| crystal | space group | system | method | remark | result |
|---|---|---|---|---|---|
| wurtzite-stannite copper zinc silicon selenide | - | under biaxial strain of +1% in the (010) plane | r²SCAN | - | energy difference ΔE with respect to the unstrained lattice 1.612 meV atom⁻¹; avg. in-plane stress (+ = tension) 1.254 GPa |
| Co3GeSi | Cmcm | -2.4% biaxial strain in the (001) plane, other dimensions held | GGA-PBEsol | doubtful | energy difference ΔE with respect to the unstrained lattice 21.00 meV atom⁻¹ |
| SrGe2I6 | C2/m | +2% (001) biaxial strain, out-of-plane dimension fixed | r2SCAN+rVV10 | - | energy difference ΔE with respect to the unstrained lattice 3.045 meV atom⁻¹; avg. in-plane stress (+ = tension) 0.644 GPa |
| Al5AgCu4 | P4/mmm | uniaxial strain ε = +1.2% along [110] | r²SCAN | doubtful: the cells may differ in a second way, such as a distortion that only some of them made, so their differences needn't come from the stated change | energy difference ΔE with respect to the unstrained lattice -1.129 meV atom⁻¹; uniaxial tensile stress (negative in compression) -0.539 GPa |